adsorbate-free Mo(110) surface, ordered monolayer of the phosphonic acid C4H11O3P (R-PO(OH)2 → RPO3H* + ½ H2, R = butyl) by optB88-vdW on rev-vdW-DF2 geometries (remark: not checked against measurements; a small difference, which magnifies errors) -> reaction energy ΔE_r per molecule inserted into the monolayer (from 3.58 to 4.09 molecules/nm², negative if downhill) -3.3 eV, reaction energy ΔE_r per molecule inserted into the monolayer (from 4.09 to 4.77 molecules/nm², negative if downhill) -4.1 eV
unsupported (001) nanosheet comprising 3 cationic layers of orthorhombic Pca21-Hf0.5Zr0.5O2, polar axis c, Hf and Zr in alternate planes, with 1 × (F⁻ added on the positive face and O replaced by F on the negative face) per 26 Å² cell by HSE06 on r²SCAN+rVV10 geometries (remark: not checked against measurements) -> surface energy σ (mean of both faces, relative to the crystal and free HF and H2O at 0 K) 0.98 J m⁻², energy measured from bulk monoclinic (P21/c) and reservoirs of free HF and H2O at 0 K 608.0 meV per cation, parent-crystal ΔE vs. bulk monoclinic (P21/c) 67.1 meV per cation, reaction energy ΔE_r of the bare film with HF, releasing H2O, per pair of charges placed on the faces (negative if exothermic) -3.870 eV, vacuum level of the positively polarized surface relative to the negatively polarized surface -1.38 eV, Δ(E_vac − E_VBM) relative to the bare film (bulk VBM, mean of the two faces) -0.03 eV
polar orthorhombic (Pca21) Hf0.5Zr0.5O2 with La on 6.25% of the cation sites and Ta on 6.25% of the cation sites, (001) film at 0% biaxial strain, one quasi-random Hf14Zr14La2Ta2O64 cell, single domain, axis 1 the long one and 3 along the polarization as counted from fluorite by PBEsol (remark: not checked against measurements) -> stress-form piezoelectric constant (e33) -1.57 C/m2, stress-form piezoelectric constant (e31) -1.76 C/m2, stress-form piezoelectric constant (e32) -1.52 C/m2, stress-form piezoelectric constant (e15) -0.26 C/m2, stress-form piezoelectric constant (e24) 0.76 C/m2
rutile SnO2 in P42/mnm, Sb on Sn's site, charge +1, no free-carrier scattering, 1e20 defects/cm³ by r²SCAN + T-matrix and Boltzmann transport (remark: this method missed its lab check on dopants that give free carriers; the defect's scattering is probably a little low) -> mode-averaged phonon-defect scattering rate at 1.5 THz with only the interatomic force constants (IFCs) perturbed 0.055 ns⁻¹, mode-averaged phonon-defect scattering rate at 2 THz with only the interatomic force constants (IFCs) perturbed 0.21 ns⁻¹, mode-averaged phonon-defect scattering rate at 3 THz with only the interatomic force constants (IFCs) perturbed 2.7 ns⁻¹, mode-averaged phonon-defect scattering rate at 4 THz with only the interatomic force constants (IFCs) perturbed 7.7 ns⁻¹, mode-averaged phonon-defect scattering rate at 6 THz with only the interatomic force constants (IFCs) perturbed 19 ns⁻¹, mode-averaged phonon-defect scattering rate at 8 THz with only the interatomic force constants (IFCs) perturbed 48 ns⁻¹
amorphous In-Ga-Zn oxide (In:Ga:Zn = 1:1:4), O atom (bonded to 1 Ga and 3 Zn; 3.66 Å from the defect) at an O vacancy (charge +2; the missing O was bonded to 1 In, 1 Ga and 2 Zn; nearest metals Ga at 2.0 Å, Zn at 2.1 Å, Zn at 2.6 Å, In at 2.7 Å and Zn at 3.2 Å) by HSE06 on r²SCAN geometries (remark: such values missed their lab check; a learned potential made the glass; includes a lasting rearrangement of the glass) -> ¹⁷O quadrupolar coupling constant C_Q 2.15 MHz
the fourth transition state in the aqueous cleavage of the Si-Si bond of SiH2-SiH2 in the ring SiH2(SiH2)3 (a cluster model of amorphous silicon) by F⁻, 3 further explicit waters, etchant at 1 mol/L, associative path; at this point: H transfer by B3LYP-D4/C-PCM -> silicon–silicon separation along the bond to the leaving group 4.146 Å, imaginary-mode frequency ν_i (magnitude) 1069 cm-1
cubic diamond (C), Si diffusing interstitially, path: the lowest for long-range travel, charge 0 by HSE06 (remark: a change of spin could lower the barrier; the same calculation in r2SCAN missed its lab check) -> migration volume (positive if pressure raises the barrier) -1.4 Å³, minimum ∂E_m/∂ε_biax over orientations, (001) plane, tensile strain positive 23 meV/%, maximum ∂E_m/∂ε_biax over orientations, (001) plane, tensile strain positive 127 meV/%, minimum strain derivative of the migration barrier over orientations, uniaxial stress along [110] (tensile strain positive) -266 meV/%, max. dE_m/dε over orientations (uniaxial stress ∥ [110], tensile ε > 0) 327 meV/%
a-SiO2 (4.1 OH/nm²), band of the O-H stretch of weakly hydrogen-bonded OH bonded to Si (one mode per cell) at the reacting site after the step O-H* + SiHCl3 → O-SiHCl2* + HCl, 1.5 nm² cell by r²SCAN+rVV10 (remark: such values missed their lab check in r2SCAN+rVV10; one small patch, and a learned potential made the glass; the product may have lower forms; rough for a hydrogen-bonded group) -> 0→1 transition wavenumber (Morse oscillator estimate) 3492 cm-1
Cu in Fm-3m, Ta solute atom at an Cu lattice site, coherent TB on (111), by r²SCAN -> tantalum Bader net charge at the nearest site to the fault plane 1.19 e, shortest interatomic distance from Ta at the site adjacent to the fault plane (closest site) 2.582 Å, Bader charge of Ta far from the fault 1.18 e, Ta nearest-neighbour distance far from the fault plane 2.582 Å, ΔV_rel at a site remote from the fault plane 8.0 Å³
an isolated pair of neutral Tc and Ag atoms, lowest electronic state found, relative to the separate atoms by scalar-relativistic MP2 (remark: not checked against measurements; less sure, as one determinant describes the pair poorly) -> V(r = 0.45 Å) 3953.4 eV, V(r = 1.4 Å) 34.83 eV, V(r = 1.6 Å) 14.99 eV, V(r = 2.4 Å) -1.073 eV
bare NiSi(010), in the setting Pnma, whose b is the shortest axis, surface Ni atom (bonded to 4 Si, and to 2 C of the adsorbate; 0.2 Å above the adsorbate-free surface's top heavy atom) beside reacted MgCp2 (split into C5H5Mg (on Ni) and C5H5 (on Ni and Si)), coverage 0.89 per nm² by PBEsol ΔSCF on r²SCAN+rVV10 geometries (remark: its lab check passed, but had no case like this; the thin slab distorts; the surface is metastable, as it has a lower form; its calibration, in a metal, may not carry over; other products may be lower) -> Ni 2p3/2 core-level binding energy relative to E_F (calibrated against one experimental peak) 853.07 eV
diamond-cubic Ge in Fd-3m, N on Ge's site, at the measured lattice, charge 0, Td symmetry, local vibrational mode: the only one, 3-fold degenerate by r²SCAN (remark: the cell may be too small; may depend on the cell's size and k-points) -> isotopic shift in harmonic frequency on replacing the defect's ¹⁴N with ¹⁵N -10.3 cm-1